Simulation summary

Calculations on Ru(CH3NC(CH3)NCH2)(Me-amd)(CO)2 adsorbed on Ru(0001) (Me-amd: N,N'-dimethylacetamidinate) with rev-vdW-DF2 (remark: some starts fell apart, so it may be short-lived) yield a maximum Ru–N bond distance in the adsorbate of 2.21 Å and a maximum C–O bond distance in the adsorbate of 1.20 Å.